Simulation summary

We ran r2SCAN+rVV10 on Y_W–H_ad complex in free-standing monolayer 2H-WS2 (remark: the same atoms are lower as another defect; such values missed their lab check) and found that its transition level above valence band (+1/0) is -0.11 eV, its transition level below conduction band (+1/0) is 2.08 eV, its transition level relative to the vacuum level (+1/0) is -6.06 eV, its transition level above valence band (0/-1) is 0.86 eV, its transition level below conduction band (0/-1) is 1.11 eV and its transition level relative to the vacuum level (0/-1) is -5.09 eV. When the Al-Si pair (Al_Si–Si_C) in 4H-SiC (4H polytype, charge 0, spin 1/2, on the quasi-cubic site of C and the quasi-cubic site of Si, about C3v symmetry, nucleus: Si with 3 Si at 2.16 to 2.17 Å and 1 Al at 2.36 Å, part of the defect and with the most spin) is calculated with PBEsol on HSE06 geometries, the net spin on the atom (in its Voronoi cell) is 0.350 electrons. When an O atom (bonded to 2 Si at 1.60 to 1.61 Å with an angle of 135°; 4.0 Å from the defect's centre; 2.3 Å into the amorphous SiO2 from the SiO2/HfO2 interface nearest the channel's lower face) at an O vacancy (charge 0; 2.5 Å into the amorphous SiO2 from the Si/SiO2 interface at the channel's lower face) in a stack of HfO2/SiO2 on a (001)-oriented silicon substrate is calculated with r2SCAN ΔSCF on HSE06 geometries (remark: atoms' shifts narrowly missed their lab check; one small model of the interface; atoms move off their sites), the core-level O 1s binding-energy shift (relative to the same atom without the defect) is 0.02 eV. When Pb single atom on defective free-standing 1H-MoTe2 monolayer with one missing Mo atom is calculated with HSE06+rVV10 on r2SCAN+rVV10 geometries (remark: not checked against measurements; a trap on the path costs more to leave; leaving the opening costs more), the barrier to pass through the sheet from where it lands is 0.63 eV. When a free-standing (010) film of 6 cation layers cut from polar orthorhombic (Pca21) HfO2 (polar axis c, with 1 HF taken up on each face per 26 Å² cell) is calculated with PBEsol on r2SCAN+rVV10 geometries (remark: not checked against measurements; the bare film is only metastable), the energy change from the bare film (per HF taken up, negative if favorable) is -2.312 eV. When the reaction ZrBr2* + F* + SiBr4(g) → ZrBr3* + SiFBr3(g) at the added Zr atom (originally bonded to 6 F) on β-ZrF4(100) with one added ZrF4 unit (1.54 nm² cell) is calculated with rev-vdW-DF2//r2SCAN+rVV10 (remark: not checked against measurements; a state may be metastable), the reaction energy of the ligand's uptake is -0.34 eV. We ran r²SCAN on a Zn atom (bonded to 4 O; 2.55 Å from the defect) at interstitial H (charge -1; as H on metal; nearest metals Zn at 1.8 Å, Ga at 1.8 Å, Zn at 2.2 Å, Zn at 2.5 Å and Zn at 2.7 Å) in amorphous In-Ga-Zn oxide (In:Ga:Zn = 1:1:4) (remark: such values missed their lab check; a learned potential made the glass; usually not the lowest form at this charge; the sign means little, as η is near 1) and found that its quadrupole coupling C_Q of ⁶⁷Zn is -24.1 MHz and its field-gradient asymmetry η is 0.93. When the La-H pair (La_Zr–H_i) in zircon (ZrSiO4) (charge -1, spin 1/2, about C1 symmetry, nucleus: Zr with 8 O at 2.15 to 2.36 Å, with the most spin) is calculated with HSE (remark: this charge is never the stable one), the net spin on the atom (in its Voronoi cell) is 0.719 electrons, the net s spin on the atom (in its PAW sphere) is 0.063 electrons, the net p spin on the atom (in its PAW sphere) is -0.003 electrons, the net d spin on the atom (in its PAW sphere) is 0.568 electrons and the net f spin on the atom (in its PAW sphere) is 0.001 electrons.